{"formula": "tetragonal Pt2ZnIn", "sg": "No. 123", "xc": "r2SCAN meta-GGA", "CIE L*": 72, "a* value": 6, "CIELAB b*": -3, "chroma C*": 6}
{"formula": "Ru3PtAl4", "sg": "R-3m", "xc": "r2SCAN meta-GGA", "CIE L*": 68, "a* value": -4, "CIELAB b*": -5, "chroma C*": 6}